{"formula": "Mg2ZrTiO6", "sg": "R3", "xc": "RPA@r2SCAN", "formation energy [eV/atom]": -3.26}
{"formula": "AgNiPt₂(11-20)", "sg": "R-3m", "case": "8.2 Å slab", "xc": "DFT (PBEsol)", "density of states within about 0.2 eV of the Fermi level [states/eV per atom]": 1.370, "spin polarisation near the Fermi level [%]": -51.66, "largest spin moment on one atom [μB]": 0.918}
{"formula": "BaGa₄Ir₂Pd", "sg": "R-3m", "xc": "DFT (PBEsol)", "formation energy [eV/atom]": -0.52}
{"formula": "Cd₅HgMg₂Te₈", "sg": "Cm", "xc": "DFT (PBEsol)", "calculated widest gap near the Fermi level [eV]": 0.829, "calculated gap between filled and empty levels [eV]": 0.829}
{"formula": "AsCu₄(110)", "sg": "I4/m", "case": "8.2 Å slab", "xc": "DFT-LDA", "work function [eV]": 5.27}
{"formula": "Al", "sg": "I4/mmm", "case": "gold substitutional (Au_Al), 1 of 36 replaced", "xc": "rVV10", "remark": "doubtful: it includes the strain energy of another functional's geometry", "substitution energy [eV]": -0.36}
{"formula": "La₆P₂RhS₃", "sg": "C2/m", "xc": "hybrid DFT (HSE06)", "density of states within about 0.4 eV of the Fermi level [states/eV per atom]": 0.395}
{"formula": "Ge₇Si₃", "sg": "I-4m2", "case": "substitutional gallium impurity at the germanium site (Ga_Ge) (site 3 of 4), 1 of 21 replaced", "xc": "hybrid DFT (HSE06)", "substitution energy [eV]": 0.48}